First-principles data

formula & symmetry & system & functional & remark & result \\
\hline
BaTe₃ (barium tritelluride) & Cmcm & - & PET-OMAD-S (machine-learned potential) & doubtful: it relaxed to a cell whose proportions differ from the given one's by over 8%; without LO-TO splitting & highest-frequency Γ mode without LO–TO splitting 168 cm^-1 \\
NaRhS₂ & P3̄m1 & +2% strain along the [112̄0] axis, no transverse cell relaxation & DFT-PBEsol & - & lowest Γ-point phonon frequency excluding acoustic modes (imaginary reported as negative) 116.2 cm^-1 \\
Hg₄ZnSe₂Te₃ & R3m & (112̄0) biaxial strain, ε = -1% & PET-OMat-S+D3(BJ) (machine-learned potential) & - & total energy per atom referenced to zero strain 1.334 meV per atom; average in-plane stress (σ_xx + σ_yy)/2 (tensile > 0) -0.683 GPa \\
Zr₃HfCN₃ & P4mm & - & DFT-PBEsol & - & bulk modulus K 264 GPa \\